Computed values

Pnma ScAlO3(001) on I-42d CuAlS2(110) was studied in r2SCAN+rVV10, where its W_sep equals 1.66 J/m^2, its minimum interfacial distance equals 1.76 Å and its interface dipole (ID) equals -0.87 eV.

Ra(111)/Bi4Se3(0001) was studied in r2SCAN+rVV10, where its W_sep equals 1.70 J/m^2, its minimum interfacial distance equals 3.06 Å and its contact potential difference Φ(film) − Φ(substrate) equals -2.68 eV.